Calculated properties

We ran vdW-DF2 on a neutral $\mathrm{H_{i}}$ center in LaCoNi (#187) (24-atom cell, chemical potentials of the pure elements) (remark: doubtful: it includes the strain energy of another functional's geometry) and found that its formation energy is 0.14 eV.